DFT results

Calculations on HfSe8Sn3 (P-3m1) (constrained to the VSn3Se8 lattice) with DFT (LDA) yield a density of states within about 0.4 eV of the Fermi energy of 0.239 states/eV per atom.

With DFT-PBEsol, we obtain for PbPt3Sb2 (Cmcm) a density of states within about 0.4 eV of the Fermi energy of 0.457 states/eV per atom.

With DFT-PBEsol, we obtain for Bi2SbZr3 (Cmcm) a density of states within about 0.4 eV of the Fermi energy of 0.612 states/eV per atom.

With DFT-HSE06, we obtain for TeV3 (I-42m) a density of states within about 0.4 eV of the Fermi energy of 0.581 states/eV per atom.

Calculations on Co9FePd2 (P3m1) with DFT-r2SCAN yield a density of states within about 0.4 eV of the Fermi energy of 0.757 states/eV per atom, a spin polarisation in the vicinity of the Fermi level of -64.31 % and a maximum site-projected spin moment of 2.956 μB.

Calculations on LaSb6Y5 (C2/m) with AM05 yield a density of states within about 0.4 eV of the Fermi energy of 0.173 states/eV per atom.

With DFT-PBEsol, we obtain for Hf3FeCo2 (P-3m1) a density of states within about 0.4 eV of the Fermi energy of 0.784 states/eV per atom, a spin polarisation in the vicinity of the Fermi level of 9.01 % and a maximum site-projected spin moment of 0.835 μB.

Calculations on hafnium dodecaboride (Fm-3m) with SCAN+rVV10 yield a density of states within about 0.4 eV of the Fermi energy of 0.093 states/eV per atom.

With DFT-r2SCAN, we obtain for CoF4Rb2 (I4/mmm) (FM) (remark: doubtful: the run may have ended in a false, metastable or unconverged electronic or spin state) a density of states within about 0.4 eV of the Fermi energy of 0.401 states/eV per atom and a spin polarisation in the vicinity of the Fermi level of -100 %.

With TASK, we obtain for Al3As2B3Sb4 (P3m1) a density of states within about 0.4 eV of the Fermi energy of 0.033 states/eV per atom.

Calculations on Ta2WVTe8 (P3m1) (-0.8% biaxial strain in the (0001) plane) with r2SCAN+rVV10 (remark: doubtful) yield a density of states within about 0.4 eV of the Fermi energy of 0.458 states/eV per atom and a strain-induced change in total energy of 1.597 meV atom⁻¹.

With TM, we obtain for BiInSn (P-43m) (remark: doubtful) a density of states within about 0.4 eV of the Fermi energy of 0.576 states/eV per atom.

Calculations on Al6Co8InZn (Fmmm) with DFT-PBEsol yield a density of states within about 0.4 eV of the Fermi energy of 0.479 states/eV per atom.

With DFT-r2SCAN, we obtain for La2Zn3Si (Fmmm) a density of states within about 0.4 eV of the Fermi energy of 0.730 states/eV per atom.

Calculations on Ca2GaTe4 (P21/m) with DFT-r2SCAN yield a density of states within about 0.4 eV of the Fermi energy of 0.082 states/eV per atom.

With DFT-PBEsol, we obtain for HfMo3Se2Te6 (P3m1) a density of states within about 0.4 eV of the Fermi energy of 0.241 states/eV per atom.